Simulation summary

Calculations on a Ga atom (bonded to 4 O; 1.89 Å from the defect) at an O vacancy (charge +2; the missing O was bonded to 3 Ga; nearest metals Ga at 1.8 Å, Ga at 1.9 Å, Ga at 3.3 Å, Ga at 3.5 Å and Ga at 3.6 Å) in a-InGaO (In:Ga = 1:5) with DFT (r2SCAN) (remark: not checked against measurements; a learned potential made the glass; includes a lasting rearrangement of the glass; without the cell's charged background, about 0.2 eV higher per unit of positive charge; with the core hole its sign may differ) yield an initial-state Ga 1s binding-energy shift (relative to its element's mean in the defect-free film) of 0.72 eV and an initial-state Ga 1s binding-energy shift (relative to the same atom without the defect) of 0.36 eV.